Simulation summary

GFN1-xTB (tight binding) run on 4H-SiC, +0.75% (0001) biaxial strain finished: calculated band gap = 2.5 eV [measured: unstrained SiC (4H, P63mc): band gap 3.26 eV (300 K)]
DFT-PBE run on Pb3CdSSe3 [R3m], -1% (0001) biaxial strain finished: volume = 28 Å³ per atom
DFT (LDA) run on Hf3TiO8 (hafnium titanium oxide) [P-42m], constrained to the Hf3ZrO8 lattice finished: mean electron mass = 2.15 electron masses
DFT-PBEsol run on intermetallic CoNi2Pd [P3m1] finished: density = 10.07 g/cm³, mean distance to the nearest neighbour = 2.460 Å, lattice constant a = 2.569 Å, lattice constant c = 8.157 Å, mean distance from the Pd site to its 12 nearest neighbours = 2.592 Å
DFT (LDA) run on SnCdO2 [P4mm], at 6 GPa finished: volume = 14 Å³ per atom
PBE+D3(BJ) run on Al2TeSe [R3m] finished: elastic constant C13 = 10.84 GPa, elastic constant C33 = 33.54 GPa, elastic constant C44 = 9.15 GPa, Poisson's ratio (Hill average) = 0.249
DFT (LDA) run on CuAl2-type Ta2Ni finished: density of states within about 0.2 eV of the Fermi level = 1.026 states/eV per atom
DFT-r2SCAN run on NbWV2Si4 (niobium tungsten vanadium silicide) [Pmm2] finished: density of states within about 0.2 eV of the Fermi level = 0.516 states/eV per atom
DFT-r2SCAN run on Pb2ZrSnO6 (lead zirconium tin oxide) [Amm2] finished: volume = 14 Å³ per atom
PBE+D3(BJ) run on SnSSe [P3m1], uniaxial strain ε = +2.4% along [1-100] finished: volume = 24 Å³ per atom
GFN1-xTB (tight binding) run on anatase TiO2 [I41/amd], -3% biaxial strain in the (100) plane, other dimensions held (remark: doubtful) finished: hole mass (harmonic mean over directions) = 1.176 m_e [measured: unstrained TiO2 (anatase, I41/amd): hole mass 0.8 m_e (298 K)]
SevenNet-0 (machine-learned potential) run on ZrSn3O6 [P4/mmm] finished: energy of formation = -1.8 eV per atom
rev-vdW-DF2 run on WZrSe4 (tungsten zirconium selenide) [P3m1] finished: density = 7.186 g/cm³, mean distance to the nearest neighbour = 2.625 Å, lattice constant a = 3.552 Å, lattice constant c = 12.50 Å, mean distance from the Zr site to its 6 nearest neighbours = 2.663 Å
DFT-PBEsol run on In6AlP5As2 [R3m] finished: hole mass (harmonic mean over directions) = 0.101 m_e
DFT-PBEsol run on Sc2In2AlN5 [R3m] finished: energy of formation = -1.0 eV per atom
DFT-PBE run on LiBiO3 (lithium bismuth oxide) [R-3c], constrained to the LiNbO3 lattice finished: mean distance to the nearest neighbour = 1.848 Å, mean distance from the Bi site to its 6 nearest neighbours = 2.065 Å
r2SCAN+rVV10 run on intermetallic Ni7AuIn4 [P2/m], [100], [010] shear strain component = +4.5% finished: calculated band gap = 0.0 eV
PBE+D3(BJ) run on WMoSe4 (tungsten molybdenum selenide) [Pmma], +1% (100) biaxial strain finished: energy relative to the unstrained cell = 2.524 meV/atom, mean in-plane stress, positive in tension = 2.188 GPa
DFT-PBE run on AlSbP2Cl2 [P2/m] finished: energy of formation = -0.3 eV per atom
PET-MAD-S 1.6 (machine-learned potential) run on Nb3Mo3PtAl [Pmm2], -3% uniaxial strain along [100] finished: volume = 16 Å³ per atom
DFT-PBEsol run on GaAlPAs [R3m] finished: mean electron mass = 0.12 electron masses
PET-OMAD-S (machine-learned potential) run on intermetallic TaW3Ag [Cm], uniaxial [001] strain of +2%, laterally clamped finished: energy relative to the unstrained cell = 7.505 meV/atom, uniaxial stress, positive in tension = 7.263 GPa
DFT-PBE run on intermetallic Co5Pd3 [P-6m2], uniaxial strain ε = +1% along [0001] finished: net moment = 1.2 μB per atom
AM05 run on intermetallic RhNiCuAl3 [Amm2] finished: volume = 13 Å³ per atom